First-principles data

r2SCANh run on Au2Pb in I4_1/amd finished: theoretical energy band gap = 0.00 eV [experiment: Au2Pb (Fd-3m): band gap = 0 eV (a metal, no gap)]
hybrid DFT (HSE06) run on ordered Ba0.5Sr0.5MnO3 in P-6m2 (remark: not the ground state) finished: theoretical energy band gap = 2.66 eV
hybrid DFT (HSE06) run on InGa3Te2SeS, sheet finished: theoretical energy band gap = 1.96 eV
PBE+D3(BJ) run on BiAsS2I2 in Pmc2_1 finished: theoretical energy band gap = 1.41 eV
DFT-PBE run on B1 MgO(110) surface, 22.3 Å slab finished: theoretical energy band gap = 2.21 eV [experiment: bulk MgO (Fm-3m): band gap = 7.8 eV (direct)]
rev-vdW-DF2 run on ordered HfS0.5Se0.5Te in Cm, free-standing 2D crystal, 1 layer thick finished: theoretical energy band gap = 0.00 eV
DFT-PBEsol run on NaTl-type LiZn(111) surface in Fd-3m, 7.0 Å slab finished: theoretical energy band gap = 0.00 eV
DFT (r2SCAN) run on ordered AlP0.5As0.5 in Cm finished: theoretical energy band gap = 1.71 eV